Computed values

formula  space group  case  theory  remark  result
the gas-phase dissociative electron attachment e⁻ + SiF2(SH) → SiF(SH) + F⁻  -  -  B2GP-PLYP-D3(BJ)//ωB97X-D3(BJ)  not checked against measurements  thermochemical threshold energy at 0 K 1.28 eV
isolated system of one neutral bromine atom and one neutral osmium atom  -  lowest electronic state found, classical scattering, repulsive part of the potential, vs. center-of-mass energy  scalar-relativistic MP2  not checked against measurements  momentum-transfer cross section (at 100 eV) 4.83 Å²; momentum-transfer cross section (at 300 eV) 3.18 Å²; momentum-transfer cross section (at 1000 eV) 1.80 Å²; momentum-transfer cross section (at 3000 eV) 0.997 Å²
the reaction IrO(chd)* → Ir(chd)* + O* on Ir(111)  -  chd: 1,3-cyclohexadiene  r2SCAN+rVV10//rev-vdW-DF2  this method puts whole depositions too far uphill  reaction energy (each species adsorbed separately) -0.04 eV
hcp rhenium  -  (10-11) surface orientation, in-plane transport direction orthogonal to [-12-10], no grain boundaries, purely diffuse surface scattering  PBEsol + a Boltzmann size-effect model  not checked against measurements; the lattice has imaginary phonons at 295 K in one or more functionals  square-wire resistivity at 295 K (5 nm wide) 20.4 μΩ cm; square-wire resistivity at 295 K (10 nm wide) 15.4 μΩ cm; square-wire resistivity at 295 K (20 nm wide) 12.9 μΩ cm
monoclinic (P21/c) ZrO2 with Ce on 6.25% of the cation sites  -  clamped to the polar phase's (001) plane at -2% biaxial strain, in its own lowest orientation, one quasi-random Zr30Ce2O64 cell  PBEsol  not checked against measurements  energy relative to the polar Pca21 film -27.0 meV per formula unit
amorphous InGaZnO4 of low density (4.75 g/cm³)  -  Ga atom (neighbours O at 1.83, 1.85 and 1.92 Å; H at 1.61 Å; nearest metal In at 2.90 Å; 1.61 Å from the defect) at interstitial H (charge -1; as H on metal; nearest metals Ga at 1.6 Å, In at 2.2 Å, Zn at 3.5 Å, Zn at 3.8 Å and In at 4.0 Å)  LAK ΔSCF on r2SCAN geometries  not checked against measurements; a learned potential made the glass; usually not the lowest form at this charge; without the cell's charged background, about 0.2 eV higher per unit of positive charge  core-level Ga 2p binding-energy shift (relative to its element's mean in the defect-free film) -0.01 eV
amorphous In-Ga-Zn oxide (In:Ga:Zn = 3:1:1)  -  Ga atom (bonded to 5 O; 3.71 Å from the defect) at an O vacancy (charge +2; the missing O was bonded to 3 In; nearest metals In at 2.2 Å, In at 2.2 Å, In at 2.7 Å, In at 3.4 Å and In at 3.6 Å)  r2SCAN  not checked against measurements; a learned potential made the glass; includes a lasting rearrangement of the glass; without the cell's charged background, about 0.2 eV higher per unit of positive charge; with the core hole its sign may differ  initial-state Ga 1s binding-energy shift (relative to its element's mean in the defect-free film) -0.06 eV; initial-state Ga 1s binding-energy shift (relative to the same atom without the defect) -0.02 eV
molybdenum (Mo)  Im-3m  freestanding 0.73-nm-thick (111)-oriented thin film, 8 atomic layers thick, top surface covered by an ordered nitrogen overlayer at 5.8 atoms nm⁻²  r2SCAN  not checked against measurements  adsorption energy per N atom (against ½ N2, negative if bound, without zero-point energy) -1.76 eV
the gas-phase reaction SiH3(OtBu) → SiH3(OH) + Me2C=CH2  -  -  ωB97M(2)//PBE0-D3(BJ)  not checked against measurements  activation enthalpy at 298 K (one step) 234.9 kJ/mol
hydrogen-covered silicon (110) surface  -  reaction Si3H8(g) + H* → Si2H5* + SiH4(g) (exchange with a surface group; the molecule's Si atom gives one of its own H atoms to the leaving group, and takes the surface's) at a surface Si atom, lateral cell area of 1.25 nm²  transition-state theory on ωB97M-V//r2SCAN+rVV10  not checked against measurements  log10 of the rate of crossing the barrier in s⁻¹ (from the gas at 1 Torr, per free site, 400 °C) -8.8; log10 of the rate of crossing the barrier in s⁻¹ (from the gas at 1 Torr, per free site, 600 °C) -6.4; log10 of the rate of crossing the barrier in s⁻¹ (from the gas at 1 Torr, per free site, 800 °C) -4.9; log10 of the rate of crossing the barrier in s⁻¹ (from the gas at 1 Torr, per free site, 1000 °C) -3.8; log10 of the rate constant of crossing the barrier in s⁻¹ (from the adsorbed state, 400 °C) -0.4; log10 of the rate constant of crossing the barrier in s⁻¹ (from the adsorbed state, 600 °C) 2.5
α-AlF3 (01-12) surface with one additional AlF3 unit on it  -  ligand transfer F* + Si(CH3)4 → CH3* + SiF(CH3)3, which hands CH3 to the added Al atom (originally bonded to 5 F), A = 1.92 nm² per surface cell  r2SCAN+rVV10  this method missed its lab check on barriers; a higher saddle may lie on the way; the barrier may be largely the molecule's release from another site  activation barrier (from the adsorbed state) 1.57 eV; transition-state energy (relative to the separated reactants) 0.65 eV; reverse barrier (from the adsorbed products) 1.66 eV
Ge  Fd-3m  in biaxial tension in (110), equal strains in the plane, free along its normal  r2SCAN  -  lowest phonon frequency (over a small supercell's wavevectors without the translations, negative if imaginary, at 14% biaxial strain) 1.88 THz
alpha-alumina  R-3c  substitutional N on the O site paired with H at an interstitial site, charge -1, spin 1/2, about C1 symmetry, nucleus: O with 4 Al at 1.87 to 1.99 Å and 1 H at 2.04 Å, 2.04 Å from the atom with the most spin  r2SCAN on HSE06 geometries  this charge is never the stable one; in a test radical the isotropic part was over 25% off the all-electron value  isotropic ¹⁷O hyperfine coupling a -42.3 MHz; axial ¹⁷O hyperfine coupling b (A∥ = a + 2b) -9.67 MHz
bare Ru(0001)  -  reaction Hf(MeCp)2Me(OMe) → C14H19HfO* + H* (by C-H scission; Hf(MeCp)2Me(OMe) = methoxo(methyl)bis(methylcyclopentadienyl)hafnium) at a full inhibitor layer of aniline (bound by aniline → C6H6N* + ½ H2; 1.9 per nm²), less one molecule per cell,, 1.57 nm² cell  optB88-vdW//r2SCAN+rVV10  not checked against measurements; other bonds change too  reaction energy (from the separated reactants to the adsorbed products) -1.94 eV
N dopant at the O site of amorphous Ga-Zn-O with cation ratio Ga:Zn = 1:1  -  for E_F at the conduction band minimum and ½N2 and ½O2 reservoirs, at the oxygen site formerly bound to gallium at 1.84 and 1.86 Å and zinc at 1.94 Å  DD-PBE0  a learned potential made the glass; not checked against measurements, and a related check on crystals missed; one site in one model  formation energy (charge +1) 6.58 eV; formation energy (charge -1) 3.25 eV
gas-phase ion-pair formation e⁻ + CpH → Cp⁺ + H⁻ + e⁻  -  parent molecule: cyclopentadiene  B2GP-PLYP-D3(BJ)//ωB97X-D3(BJ)  not checked against measurements  thermochemical threshold energy at 0 K 11.08 eV